compound  symmetry  case  theory  remark  result
MgSn2  C2/m  (001) surface, 8.6 Å film  BLYP  -  average DOS within approximately ±0.2 eV of the Fermi level 0.281 states/eV per atom
MgHfAs$_2$  -  (11$\bar{2}$0) surface slab, thickness: approx. 8 Å, indexing: ordered cell, substitution: Sb for outermost As  TASK  -  average DOS within approximately ±0.2 eV of the Fermi level 0.144 states/eV per atom
Y$_2$RhSi$_2$  No. 12  (0 1 0) surface, d$_{slab}$ = 6.3 Å  PBEsol  -  average DOS within approximately ±0.2 eV of the Fermi level 0.845 states/eV per atom
SrMgAg5  -  (100) film, about 7 Å thick  BLYP  doubtful  average DOS within approximately ±0.2 eV of the Fermi level 0.350 states/eV per atom
Fe$_2$PtNi  No. 166  (11$\bar{2}$0) surface, d$_{slab}$ = 5.2 Å  HSE06  -  average DOS within approximately ±0.2 eV of the Fermi level 0.326 states/eV per atom; spin polarization near E$_F$ 1.53 %; highest spin moment of any atom 3.380 μ_B
V5RhPt4  P4/mmm  -  AM05  -  average DOS within approximately ±0.2 eV of the Fermi level 0.805 states/eV per atom
Ca$_3$Mg$_3$In$_2$  No. 189  (10$\bar{1}$0) surface, d$_{slab}$ = 13.9 Å  r2SCAN  -  average DOS within approximately ±0.2 eV of the Fermi level 0.729 states/eV per atom
L10 VPt  -  (1 1 0) surface, d$_{slab}$ = 13.2 Å  BEEF-vdW  -  average DOS within approximately ±0.2 eV of the Fermi level 1.087 states/eV per atom
Ag$_4$CuIn  No. 123  -  optPBE-vdW  -  average DOS within approximately ±0.2 eV of the Fermi level 0.287 states/eV per atom
Pd2Au  C2/c  -  r2SCAN  -  average DOS within approximately ±0.2 eV of the Fermi level 1.658 states/eV per atom
Hf$_6$PdGa$_2$  No. 189  -  r2SCAN  -  average DOS within approximately ±0.2 eV of the Fermi level 0.799 states/eV per atom
TiTaZnC  No. 160  -  PBEsol  -  average DOS within approximately ±0.2 eV of the Fermi level 0.647 states/eV per atom; average Fermi velocity 3.152 10⁵ m/s; isotropic shear modulus μ (Hill approximation) 87.92 GPa; E$_{VRH}$ 223.0 GPa; elastic stiffness constant C$_{11}$ 310.1 GPa; elastic stiffness constant C$_{12}$ 89.25 GPa